First-principles data

r2SCAN meta-GGA run on Os2Al3 [I4/mmm], free-standing 1.42 nm thick (001) film, 10 atomic layers, both faces Al-terminated and cut 1.26 Å above the next Os layer finished: relaxed interlayer distance between layers 1 and 2 from the top = 1.163 Å, relaxed interlayer distance between layers 2 and 3 from the top = 1.557 Å, relaxed interlayer distance between layers 3 and 4 from the top = 1.488 Å